{"formula": "alpha-GaGeTe", "xc": "r²SCAN+rVV10", "mean Bader basin volume V_Bader of Ga [Å3]": 18.6, "mean Bader basin volume V_Bader of Ge [Å3]": 24.0, "mean Bader basin volume V_Bader of Te [Å3]": 40.4}
{"formula": "tetragonal Fe2Ge2Pr", "sg": "I4/mmm", "xc": "r2SCAN meta-GGA", "mean Bader basin volume V_Bader of Pr [Å3]": 19.9, "mean Bader basin volume V_Bader of Fe [Å3]": 14.1, "mean Bader basin volume V_Bader of Ge [Å3]": 20.5}
{"formula": "Ba3SrRhO6", "sg": "R-3c", "xc": "r2SCAN meta-GGA", "mean Bader basin volume V_Bader of Ba [Å3]": 23.5, "mean Bader basin volume V_Bader of Sr [Å3]": 16.8, "mean Bader basin volume V_Bader of Rh [Å3]": 11.1, "mean Bader basin volume V_Bader of O [Å3]": 14.2}
{"formula": "La3Pd7Ag2", "sg": "R-3m", "xc": "r2SCAN meta-GGA", "mean Bader basin volume V_Bader of La [Å3]": 21.5, "mean Bader basin volume V_Bader of Pd [Å3]": 19.3, "mean Bader basin volume V_Bader of Ag [Å3]": 18.3}